Computed values

1. rhombohedral barium tin fluoride BaSnF6 (space group #148): HSE06 hybrid DFT calculated bandgap energy 7.8 eV
2. Rb$_{3}$HCl$_{2}$ (space group P$\bar{3}$m1): r2SCAN+rVV10 H-site V$_{zz}$ -0.019 ×10²¹ V/m², quadrupole asymmetry parameter for hydrogen 0.00, modulus of the hydrogen nuclear quadrupole coupling e²Qq/h 0.0013 MHz, highest nuclear quadrupole resonance frequency of hydrogen 0.001 MHz, Cl-site V$_{zz}$ 0.46 ×10²¹ V/m², quadrupole asymmetry parameter for chlorine 0.00